zinc at the coincidence-lattice interface of ruthenium (0001) with the titanium-terminated (111) face of TiN, substituting for Ru 1.2 Å from the interface plane, one solute atom per 1.01 nm², matched at 16:13 surface cells, rotated by 13.9°, TiN strained by 0.3% and 0.3%; DFT-r2SCAN (remark: not checked against measurements; an idealized interface, with no sites tried inside the TiN); segregation energy from a substitutional site in bulk Ru (negative if bound): -0.53 eV
As(OEt)3 adsorbed on α-cristobalite SiO2(101) with 4.9 single silanols per nm², coverage 0.61 per nm², intact; r²SCAN+rVV10; shortest hydrogen bond (O-H···O, from the surface's H to the acceptor): 1.76 Å; largest change in As-O bond length on adsorption: 0.046 Å; largest change in C-O bond length on adsorption: 0.028 Å
bare Ru(0001) slab, (1-ethyl-1,4-cyclohexadiene)(ethylbenzene)ruthenium adsorbed on a full inhibitor layer of butanal (bound by butanal → C4H7O* + ½ H2; 3.8 per nm²), 1.57 nm² cell, gas at 10 Pa; transition-state theory on rev-vdW-DF2//r²SCAN+rVV10 (remark: not checked against measurements; with estimated vibrations); log10 of the equilibrium fractional coverage by the intact molecule, ignoring reactions (250 °C): -8.6
the gas-phase ion-pair formation e⁻ + SiOCl(OH) → SiO(OH)⁺ + Cl⁻ + e⁻; ωB97M-V//ωB97X-D3(BJ) (remark: not checked against measurements); thermochemical threshold energy at 0 K: 10.04 eV
W(110) (clean surface), F atom (bonded to Mo, and to W of the surface; one of 2 alike) of intact adsorbed MoF6, coverage 0.88 per nm²; r²SCAN ΔSCF on r²SCAN+rVV10 geometries (remark: not checked against measurements; partly dissociated, with a bond stretched by over 18%; at best metastable, as a reacted form is lower); initial-state part of the F 1s shift (relative to F bonded to Mo in gaseous MoF6, after adding the adsorbate-free surface's work function): -1.29 eV
P21/c phase of HfO2, clamped to the polar phase's (111) plane at +1% biaxial strain, in its own lowest orientation; r²SCAN+rVV10; mean Born effective charge of Hf: 5.16 e; mean Born effective charge of O: -2.58 e
gas-phase dissociation Ni(C2Me2)(CO)3⁺ → Ni(C2Me2)(CO)2⁺ + CO, C2Me2: 2-butyne; ωB97M-V//ωB97X-D3(BJ) (remark: not checked against measurements; far from the other functionals; the double hybrid and the other functionals disagree); dissociation energy at 0 K: 0.66 eV
interstitial H near the interface of amorphous ZrO2 on amorphous Al2O3, 2.8 Å into the amorphous ZrO2 from interface 1, bonded to 1 O at charge +1, bonded to 2 Zr at charge -1; DFT-HSE06 (remark: one site in one model; a metastable level; the glass itself may hold the carrier; the H stays a proton, with its electrons on the stack's own atoms; its depth differs with its charge; this method missed its lab check); transition level above valence band of amorphous ZrO2 (+1/0): 4.68 eV; transition level below conduction band of amorphous ZrO2 (+1/0): 0.39 eV; transition level above valence band of amorphous Al2O3 (+1/0): 4.71 eV; transition level below conduction band of amorphous Al2O3 (+1/0): 0.73 eV
V_N defect in the interface region of Al2O3 on Al0.25Ga0.75N(0001), 6.1 Å into the Al0.25Ga0.75N from interface 2, the N face, (000-1), of Al0.25Ga0.75N against Al2O3, at a site bonded to 1 Al + 3 Ga; TASK (remark: one site in one model; the same calculation in HSE06 missed its lab check); effective correlation energy U (charge +2): -0.17 eV; effective correlation energy U (charge +1): 2.99 eV; effective correlation energy U (charge 0): 0.25 eV
low-density amorphous InGaZnO4 (5.53 g/cm³), Zn atom (bonded to 4 O; 2.43 Å from the defect) at interstitial H (charge -1; as a hydroxyl; nearest metals Zn at 2.4 Å, In at 2.5 Å, In at 2.5 Å, In at 2.6 Å and Ga at 2.9 Å); DFT-r2SCAN (remark: not checked against measurements; a learned potential made the glass; it may ionize in a larger cell; metals trap two of the electrons, and in HSE06 such forms are almost never as stable as charge +1; without the cell's charged background, about 0.2 eV higher per unit of positive charge; with the core hole its sign may differ); initial-state Zn 1s binding-energy shift (relative to its element's mean in the defect-free film): 0.25 eV; initial-state Zn 1s binding-energy shift (relative to the same atom without the defect): -0.02 eV
dissociation step *Mo(CO)2(NO) → *Mo(CO)(NO) + *CO on the (111) facet of Mo; harmonic transition-state theory on RPBE//rev-vdW-DF2 (remark: further bonds break past the saddle); log10 of the forward rate constant in s⁻¹ (200 °C): 13.0; log10 of the forward rate constant in s⁻¹ (300 °C): 13.1; log10 of the forward rate constant in s⁻¹ (400 °C): 13.1; log10 of the backward rate constant in s⁻¹ (300 °C, per site at unit coverages): 11.0
indium gallium oxide (amorphous, 1 In per 5 Ga), O atom (neighbours Ga at 1.82 Å (which has 4 O), Ga at 1.83 Å (4 O), In at 2.14 Å (4 O); 5.56 Å from the defect) at an O vacancy holding one H (charge 0; as H on metal; the missing O was bonded to 1 In and 2 Ga; nearest metals Ga at 1.8 Å, In at 2.1 Å, Ga at 2.7 Å, Ga at 3.5 Å and Ga at 3.6 Å); HSE06 on r²SCAN geometries (remark: not checked against measurements; a learned potential made the glass; it may ionize in a larger cell; this form is never the stable one in HSE06); isotropic ¹⁷O hyperfine coupling: -187 MHz; principal ¹⁷O hyperfine value (smallest in size): -181 MHz; principal ¹⁷O hyperfine value (middle in size): -181 MHz; principal ¹⁷O hyperfine value (largest in size): -200 MHz
gas-phase reaction Te(NMe2)2 + H2O → Te(NMe2)(OH) + HNMe2; ωB97M-V//PBE0-D3(BJ) (remark: not checked against measurements); reaction enthalpy at 298 K: 5.6 kJ/mol; Gibbs energy of reaction at 298 K and 1 bar: -5 kJ/mol; Gibbs energy of reaction at 500 K and 1 bar: -13 kJ/mol; Gibbs energy of reaction at 700 K and 1 bar: -21 kJ/mol
corundum (alumina), In dopant on an Al site, charge -2, In relaxed off the site, no free-carrier scattering, averaged over directions; r²SCAN + T-matrix and Boltzmann transport (remark: this method missed its lab check on dopants that give free carriers; the defect's scattering is probably a little low; may not be converged in the phonon mesh); lattice thermal conductivity at 300 K (1e17 defects/cm³): 39.5 W/(m K); lattice thermal conductivity at 300 K (1e18 defects/cm³): 39.1 W/(m K); lattice thermal conductivity at 300 K (1e19 defects/cm³): 36.3 W/(m K); lattice thermal conductivity at 300 K (1e20 defects/cm³): 25.2 W/(m K); lattice thermal conductivity at 300 K (1e21 defects/cm³): 10.9 W/(m K)
the reaction TaF4* → TaF3* + F* on Al-terminated Al3Ta(110); harmonic transition-state theory on rev-vdW-DF2 (remark: this method missed its lab check on barriers); log10 of the forward rate constant in s⁻¹ (200 °C): 7.1; log10 of the forward rate constant in s⁻¹ (300 °C): 8.1; log10 of the forward rate constant in s⁻¹ (400 °C): 8.7; log10 of the backward rate constant in s⁻¹ (300 °C, per site at unit coverages): 10.4
Mo3Ir in Pm-3n, r2SCAN structure; LAK (remark: the lattice has imaginary phonons at 295 K in one or more functionals); product ρλ of resistivity and mean free path (constant mean free path): 10.1 ×10⁻¹⁶ Ω m²
F on O's site in amorphous In-Ga-Zn oxide (In:Ga:Zn = 1:3:2), at an O site originally bonded to Ga at 1.84 Å, Zn at 1.88 Å, In at 2.22 Å; DFT-HSE06 (remark: a learned potential made the glass; not checked against measurements; one site in one model); transition level below conduction band (+1/-1): -0.46 eV
W on Zr's site in free-standing monolayer 1T-ZrSe2; dielectric-dependent range-separated hybrid r²SCAN (remark: such values missed their lab check); transition level above valence band (0/-1): 0.97 eV; transition level below conduction band (0/-1): 0.85 eV; transition level relative to the vacuum level (0/-1): -5.52 eV
B interstitial at the coincidence-lattice interface between Si-terminated CoSi2(111) and Ru(0001), one solute atom per 0.86 nm², matched at 7:13 surface cells, rotated by 5.2°, Ru strained by 2% and 2%; DFT-PBEsol (remark: not checked against measurements; an idealized interface, with no sites tried inside the Ru); segregation energy from an interstitial site in bulk CoSi2 (negative if bound) (most stable site): -2.57 eV
uncovered (111) face of CoSi2 with a terminal silicon–cobalt–silicon trilayer, C atom (bonded to 2 H and 2 C) of intact adsorbed EtCOOH, coverage 0.91 per nm²; r²SCAN on r²SCAN+rVV10 geometries (remark: at best metastable, as a reacted form is lower); Bader charge of C (ground state): 0.11 e
polar orthorhombic (Pca21) Hf0.5Zr0.5O2 with Y on 12.5% of the cation sites and compensating vacancies on 3.12% of the O sites, (111) film at 0% biaxial strain, one quasi-random Hf14Zr14Y4O62 cell, single domain, axis 1 the long one and 3 along the polarization as counted from fluorite; DFT-r2SCAN (remark: not checked against measurements); elastic constant C44: 73 GPa; elastic constant C55: 58 GPa; elastic constant C66: 96 GPa
silicon-I, Al interstitial, charge +1, Td symmetry, atom: the defect's Al, with 10 Si as neighbours; DFT-r2SCAN; single-atom (Einstein) wavenumber (stiffest axis, with all other atoms held): 288 cm-1; single-atom (Einstein) wavenumber (middle axis, with all other atoms held): 287 cm-1; single-atom (Einstein) wavenumber (softest axis, with all other atoms held): 287 cm-1; single-atom (Einstein) wavenumber (stiffest axis, with all other atoms held, 64-site cell, one k-point): 287 cm-1
silicon-rich hydrogenated amorphous silicon nitride (SiN:H) with 13% H (modelled as Si52N56H16), reaction Si-N + NH3 → Si-NH2 + H-N of one molecule with one Si-N bond, at one 1.83 Å bond picked for a low product, with the attacked Si bonded to 3 N and 1 Si, and the leaving N to 3 Si at angles of 114° and 125° to the bond; r²SCAN+rVV10 (remark: this method missed its lab check on reaction energies; the glass is a bond-switching model); reaction energy (from the free gas and the empty glass, negative if favourable): -0.84 eV
gas-phase DEA channel SnO(OH)2 + e⁻ → SnO(OH)⁻ + OH; PBE0-D3(BJ)//ωB97X-D3(BJ) (remark: not checked against measurements); thermochemical threshold energy at 0 K: 0.15 eV
formation of SiF2(OH)2 and Si(OH)4 from H2O and Si(OH)3(OSiF2(OH)) in an aqueous medium, undissociated molecules at 1 mol/L in pure water, no explicit solvent; PBE0-D3(BJ)/SMD//B3LYP-D4 (remark: checked against only a few measurements); Gibbs energy of reaction at 25 °C: -2.1 kJ/mol
gaseous SiH3Et, name: ethylsilane; ωB97M-V//ωB97X-D3(BJ); change in the cation's energy on relaxing from the neutral's geometry: -1.02 eV
gaseous In(CH2Ph)Cl2⁻, doublet, anion of: (benzyl)dichloroindium; ωB97X-D3(BJ); zero-point energy: 3.259 eV
silicon carbide in F-43m, antiphase domain boundary on (110), after sliding sideways from the ideal structure, under 2% compressive biaxial strain in the plane; DFT-r2SCAN (remark: not checked against measurements); fault energy: 2439 mJ/m²
niobium trialuminide in I4/mmm, H hopping between interstitial positions; DFT-r2SCAN (remark: not checked against measurements); migration barrier for diffusion in three dimensions (without zero-point energy): 1.03 eV; migration barrier for diffusion in three dimensions (with zero-point energy): 1.02 eV
gas-phase dissociative electron attachment e⁻ + MeN=CH2 → CH2NCH2 + H⁻, parent molecule: N-methylmethanimine; PBE0-D3(BJ)//ωB97X-D3(BJ) (remark: not checked against measurements); thermochemical threshold energy at 0 K: 2.95 eV
the gas-phase reaction MoCpEt(CO)3 → MoCp(CO)3 + Et; CCSD(T)//PBE0-D3(BJ); bond dissociation enthalpy at 298 K: 187.1 kJ/mol
amorphous In-Ga-Zn oxide (In:Ga:Zn = 5:1:3), metal atom (of those within 4 Å) whose 1s level changes most at interstitial H (charge +1); HSE06 ΔSCF on r²SCAN geometries (remark: not checked against measurements; a learned potential made the glass; some sites include a lasting rearrangement of the glass); scatter (1σ) of the core-level In 3d binding-energy shift (over 8 sites where that is In): 0.27 eV